compound, case, theory, remark, result
aqueous complexation reaction [Cu(H2O)6]2+ + CH4N2S = [Cu(CH4N2S)(H2O)5]2+ + H2O, "ligand, in any protonation state: thiourea", PBE0-D3(BJ)/SMD//B3LYP-D4 with 12 explicit outer waters, the same calculation in ωB97M-V/SMD missed its lab check; the method's mean absolute error on like measurements is 2.2 log units; a structure keeps a stray imaginary mode, log10 of the association constant at 25 °C 3.9
AlBr on Mo(110), -, detailed balance with unit sticking on rev-vdW-DF2, "this method missed its lab check on binding energies; some starts fell apart, so it may be short-lived", "desorption rate constant at 200 °C, log10(k/s⁻¹) -12.5; desorption rate constant at 300 °C, log10(k/s⁻¹) -7.6; desorption rate constant at 400 °C, log10(k/s⁻¹) -4.2"